Calculated properties

With HSEsol, we obtain for CrRu2Rh6 [C2/m] (+1.2% biaxial strain in the (001) plane) an average DOS within approximately ±0.2 eV of the Fermi level of 0.748 states/eV per atom, an elastic strain energy of 7.429 meV atom⁻¹ and a mean in-plane stress (negative in compression) of 7.393 GPa.

Calculations on Hf3Ti3Ir2 [R32] with DFT-PBEsol yield an average DOS within approximately ±0.2 eV of the Fermi level of 1.193 states/eV per atom.

Calculations on ZrMoTiS3Se3 [R3] with rev-vdW-DF2 yield an average DOS within approximately ±0.2 eV of the Fermi level of 0.620 states/eV per atom, a near-E_F spin polarization of 6.13 % and a maximum spin magnetic moment on a single atom of 0.541 μ_B.

With DFT-r2SCAN, we obtain for Co3Nb2 [I4/mmm] (cell parameters taken from Nb2Ru3) an average DOS within approximately ±0.2 eV of the Fermi level of 0.529 states/eV per atom, a near-E_F spin polarization of -1.85 % and a maximum spin magnetic moment on a single atom of 1.822 μ_B.

With BLYP, we obtain for CaGe2P2 [R-3m] an average DOS within approximately ±0.2 eV of the Fermi level of 0.060 states/eV per atom.

With PBEsol+D3(BJ), we obtain for SnAgCs2Br5Cl [I4mm] an average DOS within approximately ±0.2 eV of the Fermi level of 0.129 states/eV per atom.

With WC, we obtain for SnMg7 [P-6m2] (remark: doubtful) an average DOS within approximately ±0.2 eV of the Fermi level of 0.458 states/eV per atom.

Calculations on ordered Ta1.5Nb1.5In [I4mm] with r2SCAN+SOC yield an average DOS within approximately ±0.2 eV of the Fermi level of 0.560 states/eV per atom.